- (110) HfZrMoZn surface [F$\bar{4}$3m, #216], 9.3 Å thick: HSEsol+SOC electron work function 4.25 eV
- Ta6VFe [I4/mmm], (100) surface, 6.7 Å film: HSE06 electron work function 4.84 eV
- (100) BaAgCuSb$_{2}$ surface [P4/nmm, #129], 9.4 Å thick: HISS electron work function 4.16 eV
- (11$\bar{2}$0) PtPdSi$_{4}$ surface [R$\bar{3}$m, #166], 6.1 Å thick: LDA electron work function 5.11 eV
- Sc4RhPd3 [P4/mmm], (110) surface, 4.5 Å film: PBEsol electron work function 3.52 eV
- SnAsSe3 [P63mc], sheet, 1 layer: r²SCAN electron work function 5.14 eV
- (100) CeOBiS$_{2}$ surface [P4/nmm, #129], 8.1 Å thick: PBEsol electron work function 3.81 eV
- Hf2CoSn [P21/m], (010) surface, 3.6 Å film: HSE06 electron work function 3.70 eV
- (110) Mg$_{2}$AuAg surface [Fm$\bar{3}$m, #225], 11.5 Å thick: r²SCAN+D3(BJ)-ATM+SOC electron work function 4.11 eV
- (11$\bar{2}$0) ZrNbCGe surface [P$\bar{3}$m1, #164], 6.5 Å thick: r²SCAN+rVV10 electron work function 3.74 eV
- (100) Hf$_{2}$Zr$_{3}$Rh$_{3}$ surface [Immm, #71], 8.5 Å thick: r²SCAN electron work function 3.84 eV
- Pd8CuGe2 [Immm], (001) surface, 11.5 Å film: PBEsol electron work function 5.03 eV
- (100) Y$_{3}$CuO surface [Cmcm, #63], 5.3 Å thick: r²SCAN electron work function 2.83 eV
- (110) PdAgZn$_{2}$ surface [Fm$\bar{3}$m, #225], 4.3 Å thick: r²SCAN electron work function 4.22 eV
- (001) Ti$_{2}$NbAl$_{9}$ surface [Immm, #71], 5.7 Å thick: PBEsol electron work function 4.42 eV
- (110) PtNi$_{4}$ surface [I4/m, #87], 8.0 Å thick: HSE06 electron work function 4.07 eV
- IrRhZnAl [F-43m], (110) surface, 10.5 Å film: optB88-vdW electron work function 5.03 eV
- (110) Ti$_{4}$Ag$_{3}$ surface [I4/mmm, #139], 8.1 Å thick: r²SCAN+rVV10 electron work function 4.03 eV
- BaRu$_{2}$As$_{2}$, (101)-oriented film, approximately 8 Å thick, indexed in the ordered unit cell, with P on the outermost As sites: LDA electron work function 4.30 eV
- KBaSb [P63/mmc], (10-10) surface, 10.3 Å film: PBEsol electron work function 3.35 eV
- (100) YPd$_{2}$Ge$_{2}$ surface [I4/mmm, #139], 8.4 Å thick: r²SCAN+SOC electron work function 4.33 eV
- (110) Ta$_{5}$VMo$_{4}$ surface [P4/mmm, #123], 4.5 Å thick: WC electron work function 4.27 eV
- (100) CaMg$_{2}$Zn$_{9}$ surface [C2/m, #12], 8.5 Å thick: BEEF-vdW electron work function 4.30 eV
- (110) GaGe$_{2}$Bi surface [I$\bar{4}$2d, #122], 4.2 Å thick: PBEsol electron work function 4.31 eV
- (001) NbMo$_{2}$ surface [I4/mmm, #139], 9.5 Å thick: r²SCAN+SOC electron work function 3.79 eV
- (010) ScZr$_{2}$In$_{3}$ surface [Cmmm, #65], 13.3 Å thick: optB88-vdW electron work function 4.14 eV
- (001) WCr surface [Imma, #74], 4.3 Å thick: PBEsol electron work function 4.72 eV
- (001) Nb$_{4}$InTe$_{4}$Se$_{4}$ surface [F$\bar{4}$3m, #216], 16.5 Å thick: BEEF-vdW electron work function 5.17 eV
- TaSn, (001)-oriented film, thickness t ≈ 11 Å: rev-vdW-DF2 electron work function 4.29 eV
- (11$\bar{2}$0) Ti$_{2}$GaN surface [R3m, #160], 5.9 Å thick: r²SCAN electron work function 3.28 eV
- (10$\bar{1}$0) Hf$_{3}$Pd$_{2}$In$_{3}$ surface [P$\bar{6}$2m, #189], 19.3 Å thick: r²SCAN electron work function 4.18 eV
- Au3Sn4, (100) film, about 8 Å thick (on the ordered crystal's own axes): r²SCAN electron work function 4.40 eV